Calculated properties

| formula | space group | case | method | result |
|---|---|---|---|---|
| Mg6GeZnSe8 | C2/m, #12 | - | MACE-MPA-0 (machine-learned potential) | shear modulus (Hill average) 38.54 GPa; Young's modulus (Hill average) 95.94 GPa; Poisson's ratio (Hill average) 0.245; longitudinal speed of sound in a polycrystal 5.023 km/s; transverse speed of sound in a polycrystal 2.921 km/s; elastic Debye temperature 349.5 K |
| AgCrTe2 | R3m, #160 | (0001) in-plane biaxial strain of +3% | LDA (VWN) | calculated band gap 0.00 eV |
| GaB4P5 | Cm, #8 | - | DFT (PBE) | formation energy -0.29 eV/atom |
| Ga2AlAs3 | Imm2, #44 | - | DFT (PBE) | calculated smallest direct gap 0.670 eV |